zinc-blende SiC, substitutional Fe impurity at the Si site, charge state 0, 1×10²⁰ defects per cm³ by PBEsol (partly with r²SCAN force constants) + T-matrix and Boltzmann transport (remark: the same calculation in r2SCAN missed its lab check; may not be converged in the phonon mesh; from a small supercell, whose images affect the defect strongly) → κ_ph at 300 K for a 20 nm phonon-boundary scattering length 30.0 W m⁻¹ K⁻¹, κ_ph at 300 K for a 100 nm phonon-boundary scattering length 68.2 W m⁻¹ K⁻¹, κ_ph at 300 K for a 1000 nm phonon-boundary scattering length 131 W m⁻¹ K⁻¹
wurtzite AlN [P63mc], As on N's site, charge +1, 1 unpaired electron, no free-carrier scattering, 1e20 defects/cm³, averaged over directions by PBEsol (partly with r²SCAN force constants) + T-matrix and Boltzmann transport (remark: the same calculation in r2SCAN missed its lab check on dopants that give free carriers; leaves out scattering by the defect's spin or reorientation; from a small supercell, whose images affect the defect strongly; sensitive to a small gap between the defect's levels) → lattice thermal conductivity at 300 K with defect scattering from the mass difference only 151 W m⁻¹ K⁻¹
alpha-Al2O3 [No. 167], substitutional Li impurity at the Al site, defects of charge -2 at 1×10²⁰ cm⁻³, no scattering by free electrons or holes, mean over crystal directions by PBEsol (partly with r²SCAN force constants) + T-matrix and Boltzmann transport (remark: the same calculation in r2SCAN missed its lab check on dopants that give free carriers; the defect's scattering is probably a little low) → LTC at 300 K with the defect modelled solely by changes in interatomic force constants 30.6 W m⁻¹ K⁻¹
zinc-blende Ge0.5Si0.5 [No. 216], interstitial H atom, ordered cell, defect charge -1, defect density 1e20 cm⁻³, scattering by free carriers not included by r²SCAN + T-matrix and Boltzmann transport (remark: this method missed its lab check on dopants that give free carriers; the real, disordered material conducts heat much less well) → κ_ph at 300 K for a 20 nm phonon-boundary scattering length 9.03 W m⁻¹ K⁻¹, κ_ph at 300 K for a 100 nm phonon-boundary scattering length 21.3 W m⁻¹ K⁻¹, κ_ph at 300 K for a 1000 nm phonon-boundary scattering length 45.4 W m⁻¹ K⁻¹
α-Ga2O3 [No. 167], substitutional P impurity at the Ga site, defects of charge +2 at 1×10²⁰ cm⁻³, no scattering by free electrons or holes, mean over crystal directions by PBEsol (partly with r²SCAN force constants) + T-matrix and Boltzmann transport (remark: the same calculation in r2SCAN missed its lab check on dopants that give free carriers; the defect's scattering is probably a little low) → LTC at 300 K with the defect modelled solely by changes in interatomic force constants 14.1 W m⁻¹ K⁻¹
diamond (C), interstitial Mn atom, charge state +1, free-carrier scattering neglected by PBEsol (partly with r²SCAN force constants) + T-matrix and Boltzmann transport (remark: the same calculation in r2SCAN missed its lab check on dopants that give free carriers; rough, as it's largely extrapolated to long waves; from a small supercell, whose images affect the defect strongly; rough, as a distortion around the defect is nearly unstable) → phonon thermal conductivity at 300 K and a defect density of 1 × 10²¹ cm⁻³ 84.4 W m⁻¹ K⁻¹
ZnInGaO4 [R3m], Ta on Ga's site, ordered model, charge +2, no free-carrier scattering, 1e20 defects/cm³, averaged over directions by HSE06 (partly with r²SCAN force constants) + T-matrix and Boltzmann transport (remark: the same calculation in r2SCAN missed its lab check on dopants that give free carriers; the defect's scattering is probably a little low; the real, disordered material conducts heat much less well) → LTC at 300 K with the defect modelled solely by changes in interatomic force constants 23.1 W m⁻¹ K⁻¹
periclase (MgO), substitutional B impurity at the Mg site, q = -1, B relaxed off-site, no electron–phonon scattering, defect density 1e20 cm⁻³ by PBEsol (partly with r²SCAN force constants) + T-matrix and Boltzmann transport (remark: the same calculation in r2SCAN missed its lab check on dopants that give free carriers; the defect's scattering is probably a little low) → κ_ph at 300 K for a 20 nm phonon-boundary scattering length 15.3 W m⁻¹ K⁻¹, κ_ph at 300 K for a 100 nm phonon-boundary scattering length 22.4 W m⁻¹ K⁻¹, κ_ph at 300 K for a 1000 nm phonon-boundary scattering length 29.2 W m⁻¹ K⁻¹